Calculated properties

[HSE06] Pb2FeNbO6 in Fm-3m, +2.4% uniaxial strain along [110], other dimensions held (remark: not the ground state): magnetization M = 0.5 μB/atom
[rev-vdW-DF2+SOC] LaMnNP in P4/nmm, magnetic ordering: ferromagnetic: magnetization M = 0.3 μB/atom
[LDA] CrAsSiO in Pmmn, AFM ↑↑↓↓: magnetization M = 0.0 μB/atom
[r²SCAN] Mn2SnPb3 in Fmm2, biaxial ε_∥ = +2.4%, (001) plane: magnetization M = 1.2 μB/atom
[r²SCAN] Mn6S3SeTe2 in Cm: magnetization M = 2.5 μB/atom
[HISS] CrCo4Ga3 in P4/mmm, external pressure of 4 GPa: magnetization M = 0.9 μB/atom [measured: CoCr0.25Ga0.75 (alloy) at ambient pressure: saturation moment per atom 0.35 μB (0 K, quenched, bulk magnetic measurements)]
[LDA] paramontroseite VO2, uniaxially strained by +2% along [001], zero transverse strain: magnetization M = 0.3 μB/atom
[HSE06] CoP2O6 in P-31m, with the lattice vectors of CoAs2O6: magnetization M = 0.3 μB/atom
[MGGAC] MoCo in Pm-3m, with the lattice vectors of TiCo: magnetization M = 1.2 μB/atom
[r²SCAN] Cs2CrV2O8 in Pba2: magnetization M = 0.2 μB/atom
[PBEsol] NiPd2Fe in P4/mmm: magnetization M = 1.1 μB/atom
[AM05] La2FeScSe6 in Fm-3m: magnetization M = 0.1 μB/atom
[LDA] RuPd3Co2 in P3m1: magnetization M = 0.6 μB/atom
[PBEsol+SOC] MnWB in P4/mbm (remark: doubtful): magnetization M = 0.3 μB/atom
[PBEsol] HoIr3Cu2 in P6/mmm, with the lattice vectors of HoCo3Cu2: magnetization M = 0.6 μB/atom
[r²SCAN] FeSi-type CrGe, under uniaxial strain of -0.75% in the [111] direction: magnetization M = 1.0 μB/atom